First-principles data

amorphous InGaZnO4 (cooled at 270 K/ps), O atom (bonded to 1 In and 2 Ga at 1.87 to 2.27 Å), defect-free, quenched sample 2 by DFT (r2SCAN) (remark: such values missed their lab check; a learned potential made the glass) -> ¹⁷O quadrupole coupling C_Q (eQV_zz/h) 3.59 MHz, quadrupole asymmetry parameter η 0.54